{"compound": "SrB2S4", "space_group": "R-3, rhombohedral", "system": "+3% biaxial strain in (0001), no Poisson relaxation", "method": "rSCAN", "calculated smallest valence-to-conduction band gap at the same k-point [eV]": 3.413}
{"compound": "BiGaSeO6", "space_group": "P312", "system": "on the lattice of BiGaTeO6", "method": "HSE06", "average distance from each atom to its closest neighbor [Å]": 1.912, "mean Se-site bond distance (CN = 6) [Å]": 1.822}
{"compound": "MnCu2", "space_group": "Pnma", "system": "on the lattice of MnPt2", "method": "r2SCAN", "magnetic moment [μ_B/atom]": 0.00}
{"compound": "MnCo3Ga2", "space_group": "P-3m1", "method": "PBEsol+DMFT", "largest lasting magnetic moment of any d shell in the paramagnetic regime [μ_B]": 3.368, "largest instantaneous d-shell moment m_inst [μ_B]": 3.563}
{"compound": "Sb4Se3", "space_group": "R-3m, rhombohedral", "method": "rev-vdW-DF2", "mean atomic volume [Å³ per atom]": 28.3}
{"compound": "ordered Hf0.25Zr0.75Co", "space_group": "Pmmm, orthorhombic", "method": "MACE-MPA-0 (machine-learned potential)", "lowest optical-branch frequency at the BZ center (negative for an imaginary mode) [1/cm]": 53.42}
{"compound": "PbMg2F6", "space_group": "P-31m, trigonal", "method": "PBEsol", "CBM effective mass [m₀]": 0.68}
{"compound": "Al4Nb2Lu", "space_group": "I4/mmm, tetragonal", "method": "vdW-DF2", "electronic DOS in a window of about ±0.2 eV centered on the Fermi energy [states/eV per atom]": 0.499}
{"compound": "Ta4Au", "space_group": "Fmmm", "system": "-0.8% biaxial strain in the (001) plane", "method": "r2SCAN", "longest center-to-vertex distance in the Au coordination polyhedron [Å]": 3.419, "perpendicular strain ε⊥ along the (001) normal [%]": 0.933}
{"compound": "CuCoSb3", "space_group": "P63mc, hexagonal", "method": "PBEsol", "formation energy from the elements [eV/atom]": 0.02}
{"compound": "Al4ZrTa", "space_group": "F-43m, cubic", "method": "HSE06", "electronic DOS in a window of about ±0.2 eV centered on the Fermi energy [states/eV per atom]": 0.311}
{"compound": "AlTi7N2", "space_group": "Fm-3m, cubic", "method": "BLYP", "electronic DOS in a window of about ±0.2 eV centered on the Fermi energy [states/eV per atom]": 1.071}
{"compound": "SnZrS2Se2", "space_group": "Cm, monoclinic", "system": "under biaxial strain of -1.5% in the (010) plane", "method": "PET-MAD-S 1.6 (machine-learned potential)", "mean atomic volume [Å³ per atom]": 25.0}
{"compound": "ScTiNi2", "space_group": "P4/mmm", "method": "PET-OMat-S (machine-learned potential)", "formation energy from the elements [eV/atom]": -0.44}
{"compound": "AlGa4NAs4", "space_group": "R3m", "method": "HSE06", "mean atomic volume [Å³ per atom]": 20.3}
{"compound": "C5H5NTe3", "space_group": "P-1, triclinic", "system": "under biaxial strain of +2.4% in the (001) plane", "method": "SOGGA", "calculated smallest valence-to-conduction band gap at the same k-point [eV]": 0.517}
{"compound": "GaAl4NP4", "space_group": "Imm2, orthorhombic", "system": "uniaxial strain ∥ [001]: +2%, transverse dimensions constant", "method": "r2SCAN", "calculated E_gap [eV]": 0.88}
{"compound": "AuNi2In2", "space_group": "I4mm", "method": "PBEsol", "electronic DOS in a window of about ±0.2 eV centered on the Fermi energy [states/eV per atom]": 0.864}
{"compound": "SnFe4Ti3", "space_group": "P4/mmm, tetragonal", "method": "SCAN", "formation energy from the elements [eV/atom]": -0.22}
{"compound": "Cu4NiAl5", "space_group": "P4/mmm", "method": "r2SCAN+rVV10", "mean atomic volume [Å³ per atom]": 12.5}
{"compound": "ZrTiCN", "space_group": "R3m, rhombohedral", "method": "AM05", "electronic DOS in a window of about ±0.2 eV centered on the Fermi energy [states/eV per atom]": 0.310, "average vF [10⁵ m/s]": 6.452}
{"compound": "Ti3WSe8", "space_group": "P-6m2, hexagonal", "system": "in the unit cell of WMo3Se8", "method": "HSE06+D3(BJ)", "remark": "doubtful: the step to a band edge, which was taken from another method's bands, may not hold here", "calculated smallest valence-to-conduction band gap at the same k-point [eV]": 0.973}
{"compound": "BaCaP2Te3Se3", "space_group": "P1, triclinic", "method": "M06-SX", "calculated smallest valence-to-conduction band gap at the same k-point [eV]": 2.330}
{"compound": "CoNiGeSi3", "space_group": "R3m", "method": "PBEsol", "compression modulus [GPa]": 160}
{"compound": "NiMnFe2Ge8", "space_group": "Immm, orthorhombic", "method": "PBEsol", "magnetic moment [μ_B/atom]": 0.08}
{"compound": "NbTaSe5", "space_group": "Pm, monoclinic", "method": "r2SCAN", "electronic DOS in a window of about ±0.2 eV centered on the Fermi energy [states/eV per atom]": 0.581}
{"compound": "ZnAu2Ti", "space_group": "P4/mmm, tetragonal", "method": "SevenNet-l3i5 (machine-learned potential)", "formation energy from the elements [eV/atom]": -0.37}
{"compound": "CrZr2Hf3N6", "space_group": "P2/m, monoclinic", "system": "uniaxial strain ∥ [100]: +2%, transverse dimensions constant", "method": "r2SCAN", "electronic DOS in a window of about ±0.4 eV centered on the Fermi energy [states/eV per atom]": 0.321, "spin polarisation near the Fermi level [%]": 0.48, "largest on-site spin moment [μ_B]": 2.476}
{"compound": "PbCu2SeS2", "space_group": "Cc, monoclinic", "method": "r2SCAN", "electronic DOS in a window of about ±0.4 eV centered on the Fermi energy [states/eV per atom]": 0.563, "Voigt–Reuss–Hill shear modulus [GPa]": 18.83, "polycrystalline Young's modulus (Hill) [GPa]": 51.41, "ν_VRH": 0.365, "polycrystalline longitudinal elastic wave velocity vl [km/s]": 3.855, "polycrystalline shear wave velocity [km/s]": 1.778}
{"compound": "Pd2AgAuZn", "space_group": "Cmcm", "method": "HSE06", "electronic DOS in a window of about ±0.2 eV centered on the Fermi energy [states/eV per atom]": 0.228}
{"compound": "PtPdLaGe2", "space_group": "F222, orthorhombic", "system": "F222 atomic arrangement", "method": "PBEsol", "mean atomic volume [Å³ per atom]": 19.0}
{"compound": "ZnLiNaS2", "space_group": "P3m1, trigonal", "system": "under biaxial strain of -0.75% in the (0001) plane", "method": "r2SCAN", "hole effective mass mh* harmonically averaged over directions [m₀]": 0.790, "E_strained − E_unstrained [meV atom⁻¹]": 0.779, "mean biaxial stress (tension positive) [GPa]": -0.923}